DFT results

compound, symmetry, system, experimental value, theory, remark, calculated energy gap [eV]
Zr4C2AsSe, P-6m2, -, -, optB86b-vdW, -, 0.0
BaCrMoO₆, No. 8, constrained to the CaCrMoO₆ lattice, -, PBEsol+DMFT, -, 0.5
Pb5Se4Te, R3m, -, -, MN12-SX, -, 1.4
L12 FePd₃, -, -1.6% uniaxial strain parallel to [110], "unstrained FePd3 (Pm-3m): band gap 0 eV (a metal, no gap)", DFT-HSE06, -, 0.0
Mn₂Sn, No. 189, -, -, PBEsol+DMFT, -, 0.0
C12H14N4O6Hg, P-1, -, -, DD-r2SCANH, -, 5.5
bismuth tungstate, No. 12, "under uniaxial strain of -4.5% in the [010] direction, other dimensions fixed", -, DFT-HSE06, -, 3.1
InAl2B2As5, R3m, -, -, N12, -, 0.0
tungsten trioxide, No. 113, -2.4% uniaxial strain parallel to [001], unstrained WO3 (P21/c): band gap 2.76 eV, M06-SX, doubtful: the cell's symmetry or starting geometry may have kept it from a lower structure, 3.2
La₃NbO₇, No. 63, +2.4% [001]/[100] shear strain, unstrained La3NbO7 (phase not stated): band gap 3.9 eV (powder), DFT-HSE06, -, 4.5
H2VO3, C2/c, spins ferromagnetic, -, HSE06+D3(BJ), -, 3.0
dimanganese nitride, No. 58, "under biaxial strain of +2% in the (001) plane, other dimensions fixed", -, DFT-PBEsol, -, 0.0
Y₂C₃N₆, No. 12, +2.4% (001) biaxial strain, -, DFT-HSE06, -, 3.7
C₁₀F₈, No. 14, under 0.5 GPa, -, rVV10, -, 2.9
Tl₂YBiS₄, No. 10, constrained to the K₂YBiS₄ lattice, -, PBE0, -, 2.1
SbBTe, No. 166, -, -, DFT-r2SCAN, -, 0.0